First-principles data

[ωB97X-D3(BJ)] gaseous GeH(vinyl)⁺, doublet, rearranged, cation of: hydrido(vinyl)germanium: smallest Ge–H separation = 2.706 Å, smallest Ge–C separation = 2.212 Å
[ωB97X-D3(BJ)] gaseous GeH2(PMe3)⁻, doublet, in loosely held pieces, anion of: dihydrido(trimethylphosphine)germanium (remark: the ion is at best metastable): smallest Ge–H separation = 1.613 Å, Ge–P distance = 4.685 Å
[ωB97X-D3(BJ)] gaseous GeH2(thf)⁻, doublet, in loosely held pieces, anion of: dihydrido(tetrahydrofuran)germanium: smallest Ge–H separation = 1.620 Å, Ge–O distance = 5.173 Å
[PBE0-D3(BJ)] gaseous GeH3(NiPr2): shortest centre–ligand Ge–H bond length = 1.527 Å, longest germanium-hydrogen distance from centre to ligand = 1.541 Å, distance from the central Ge to the ligand N atom = 1.830 Å, partial charge on the central Ge from IAO population analysis = 0.60 e, q_Bader(Ge), central atom = 1.60 e
[ωB97X-D3(BJ)] gaseous GeH2MeCl⁻, doublet, anion of: chloro(methyl)germane (remark: the ion is at best metastable): shortest centre–ligand Ge–H bond distance = 1.563 Å, maximum centre-to-ligand Ge–H distance = 1.620 Å, Ge–C distance = 1.984 Å, Ge–Cl distance = 2.690 Å, angle subtended at Ge by C and Cl = 91 degrees, smallest C–Ge–H bond angle = 102 degrees
[ωB97X-D3(BJ)] gaseous GeH2(OH2), name: aquadihydridogermanium: shortest centre–ligand Ge–H bond distance = 1.589 Å, maximum centre-to-ligand Ge–H distance = 1.599 Å, Ge–O distance = 2.252 Å, angle between two Ge–H bonds = 92 degrees, smallest H–Ge–O bond angle = 85 degrees, maximum H-Ge-O angle = 86 degrees
[ωB97X-D3(BJ)] gaseous GeH2I2⁺, doublet, rearranged, cation of: diiodogermane: smallest Ge–H separation = 1.515 Å, smallest Ge–I separation = 2.509 Å
[PBE0-D3(BJ)] gaseous GeH3(NHMe): shortest centre–ligand Ge–H bond length = 1.528 Å, longest germanium-hydrogen distance from centre to ligand = 1.540 Å, distance from the central Ge to the ligand N atom = 1.834 Å, partial charge on the central Ge from IAO population analysis = 0.63 e, q_Bader(Ge), central atom = 1.60 e
[PBE0-D3(BJ)] gaseous GeH3(OEt): shortest centre–ligand Ge–H bond length = 1.522 Å, longest germanium-hydrogen distance from centre to ligand = 1.533 Å, distance from the central Ge to the ligand O atom = 1.775 Å, partial charge on the central Ge from IAO population analysis = 0.75 e, q_Bader(Ge), central atom = 1.68 e
[PBE0-D3(BJ)] gaseous GeH3(NH2): shortest centre–ligand Ge–H bond length = 1.526 Å, longest germanium-hydrogen distance from centre to ligand = 1.538 Å, distance from the central Ge to the ligand N atom = 1.839 Å, partial charge on the central Ge from IAO population analysis = 0.65 e, q_Bader(Ge), central atom = 1.60 e
[PBE0-D3(BJ)] gaseous GeH3(OiPr): shortest centre–ligand Ge–H bond length = 1.522 Å, longest germanium-hydrogen distance from centre to ligand = 1.533 Å, distance from the central Ge to the ligand O atom = 1.775 Å, partial charge on the central Ge from IAO population analysis = 0.74 e, q_Bader(Ge), central atom = 1.68 e